Relaxed structures from a DFT study of the gas-phase ligand exchange ScH2Cl + BH3 → ScH3 + BH2Cl

They can include metastable forms and fragments. Learned potentials proposed many of the starting structures.

The reactants' complex (1 B, 1 Cl, 5 H and 1 Sc atoms, singlet), relaxed in ωB97X-D3(BJ):
8
pbc="F F F"
Sc -0.54 0.366 0.863
Cl -0.046 2.043 2.332
H -2.071 -0.498 1.188
H -0.503 -1.032 -0.725
B 0.558 -0.413 -0.934
H 0.221 0.798 -0.999
H 1.187 -0.78 -1.876
H 1.195 -0.484 0.15
